Computed values

| Crystal | Space group | Theory | Result |
|---|---|---|---|
| C11H12O4 | P-1, triclinic | r2SCAN+rVV10 | atomic volume 9 Å³ per atom |
| CsK2SbI6 | R3 | r2SCAN+rVV10 | minimum antimony–iodine bond distance d_min 3.02 Å; minimum potassium–iodine bond distance d_min 3.43 Å; minimum cesium–iodine bond distance d_min 3.69 Å |
| CePPd | P63/mmc, hexagonal | r2SCAN | average net Bader charge per Ce atom 1.64 e; average net Bader charge per Pd atom -0.59 e; average net Bader charge per P atom -1.05 e |
| IrPdSn2Sr | P4/nmm, tetragonal | r2SCAN | bare conduction-electron plasma energy Ep 4.20 eV; smallest principal Drude plasma energy ħω_p 2.88 eV; lowest plasmon energy 12.21 eV; localized surface plasmon resonance quality factor −ε1/ε2 at 633 nm 0.78; solar-weighted absorptance of an optically thick sample 36 %; T_vis of a 10 nm film 43 % |
| CsF2FeHO4P | C2221, orthorhombic | r2SCAN+U | calculated E_gap 3.1 eV |
| IrMg6PdSr2 | Fm-3m, cubic | r2SCAN | volumetric mass density 3.92 g/cc |
| AlFe3Na4O8 | P1, triclinic | r2SCAN+U | average net Bader charge per Na atom 0.87 e; average net Bader charge per Fe atom 1.79 e; average net Bader charge per Al atom 2.55 e; average net Bader charge per O atom -1.43 e |
| AlCaF5 | P21/c, monoclinic | HSE06 | calculated E_gap 9.6 eV |